Computed values

cubic titanium aluminum carbide (Ti3AlC) [Pm-3m]; SevenNet-l3i5 (machine-learned potential); lowest optical phonon frequency at Γ (imaginary shown as negative): 179.3 cm^-1
hexagonal SbSe4V [P-6m2], (0001) in-plane biaxial strain of -1%; PBE+D3(BJ); DOS within ~0.2 eV of E_F: 0.434 states/eV per atom; spin polarization near E_F: -27.42 %; largest local spin magnetic moment μ_spin: 0.947 Bohr magnetons; E_strained − E_unstrained: 2.058 meV/atom; mean in-plane stress σ_∥ (positive = tensile): -1.363 GPa
ZrTiO4 [I-4m2], +2% biaxial strain in the (001) plane, other dimensions held; DFT-PBE; hole effective mass (harmonic mean over directions): 2.892 m_0; E_strained − E_unstrained: 13.08 meV/atom; mean in-plane stress σ_∥ (positive = tensile): 7.533 GPa
Fe4WTeO12 [Cmmm]; RPBE; magnetization M: 0.25 Bohr magnetons per atom
rhombohedral cadmium aluminum niobium sulfide (Cd2AlNbS6) [R3]; DFT-PBE; lowest optical phonon frequency at Γ (imaginary shown as negative): 41.71 cm^-1
rhombohedral tin hafnium nitride (SnHf5N8) [R-3m], ε_biax = -3% in the (0001) plane, all other strains zero; DFT-PBE; electron effective mass: 0.38 m_0
orthorhombic nickel copper antimonide (Ni3Cu3Sb2) [Pmm2]; r2SCAN+rVV10; calculated band-gap energy: 0.00 eV
NiAs-type palladium monotelluride; DFT-PBEsol; basal-plane resistivity scaling figure of merit (ρ_0λ): 11.57 10⁻¹⁶ Ω m²; ρ_0 × λ (∥ c): 6.826 10⁻¹⁶ Ω m²
cubic barium titanium lead oxide (Ba2TiPbO6) [Fm-3m], (001) in-plane biaxial strain of -3.6%; DFT-PBEsol; crystallographic density D_x: 7.741 g cm⁻³; nearest-neighbor distance averaged over all atoms: 2.123 Å; d_min(O–first shell): 1.897 Å; maximum first-shell O–neighbour separation r_max: 2.223 Å; (001) out-of-plane strain: 2.675 %
orthorhombic intermetallic Hf2GaAl [Cmmm], (010) in-plane biaxial strain of -1%; DFT-PBE; maximum first-shell Ga–neighbour separation r_max: 2.983 Å; (010) out-of-plane strain: 1.000 %
Li4Au2AgAl [R-3m]; DFT-PBE; DOS within ~0.2 eV of E_F: 0.316 states/eV per atom
cubic barium titanium oxide [Pm-3m], -0.8% uniaxial strain parallel to [110]; DFT (r2SCAN); E_strained − E_unstrained: 0.771 meV/atom; applied uniaxial stress (σ > 0 for tension): -2.448 GPa
tetragonal GeSi [I-4m2]; PBE+SOC (remark: doubtful: it includes the strain energy of another functional's geometry); E_form: 0.33 eV per atom
tetragonal zirconium cobalt nickel silicide (ZrCoNiSi2) [I-4m2]; DFT-PBEsol; DOS within ~0.2 eV of E_F: 0.706 states/eV per atom; spin polarization near E_F: 9.85 %; largest local spin magnetic moment μ_spin: 0.353 Bohr magnetons
tetragonal intermetallic TiAlCo6 [P4/mmm]; MACE-MPA-0 (machine-learned potential); shear modulus (VRH average): 55.30 GPa; aggregate Young's modulus Y (VRH): 149.9 GPa; elastic stiffness c11: 226.8 GPa; elastic stiffness c12: 123.2 GPa; elastic stiffness c13: 166.6 GPa; elastic stiffness c33: 183.3 GPa
trigonal MoS2Se2Ti [P3m1], +0.5% uniaxial strain parallel to [11-20]; PBE+D3(BJ); mean transverse normal strain: -0.109 %
orthorhombic barium strontium titanium oxide (Ba2SrTi3O9) [Pmm2]; DFT-PBE (remark: doubtful); hole effective mass (harmonic mean over directions): 1.317 m_0
orthorhombic CdHgSTe [Pmm2]; Stillinger-Weber (force field); shear modulus (VRH average): 20.83 GPa; aggregate Young's modulus Y (VRH): 54.70 GPa; VRH Poisson's ratio: 0.313; isotropic aggregate V_P: 3.366 km s⁻¹; transverse wave speed c_T in a polycrystalline solid: 1.755 km s⁻¹; Θ_D (elastic): 190.2 K
SbB5N6 [Amm2]; GFN1-xTB (tight binding); V/N: 10.3 Å³ per atom
tetragonal scandium indium aluminum nitride (ScInAl2N4) [I-4], (001) in-plane biaxial strain of -2%; DFT-PBEsol; static ε_r: 10.6
tetragonal GeHf2Se2Si [P-4m2]; DFT-PBE; E_form: -0.96 eV per atom
MoS7TeW3, 2D slab, isotropic in-plane strain of +1.2%; DFT-PBE (remark: doubtful); electron affinity χ: 3.82 eV
trigonal Ge4SiSn3 [P3m1], (0001) in-plane biaxial strain of +1%; GFN1-xTB (tight binding); E_strained − E_unstrained: 2.010 meV/atom; mean in-plane stress σ_∥ (positive = tensile): 1.113 GPa
MoTe2, sheet; revPBE+SOC (remark: without LO-TO splitting); top zone-centre optical mode: 279 cm^-1